We ran r2SCAN+rVV10 on a polar o-phase (Pca21) Hf0.5Zr0.5O2 (011) film with 8 layers of metal ions and vacuum on both sides (polar axis c, Hf and Zr in alternate planes, with 2 × (F⁻ added on the positive face and O replaced by F on the negative face) per 37 Å² cell, faces named by its polarization as cut) (remark: not checked against measurements; the film left that phase as it relaxed, and what it became depends on the search) and found that its cation-plane spacing d(7–8), numbered inwards from the face at the positive end of the polarisation is 1.519 Å.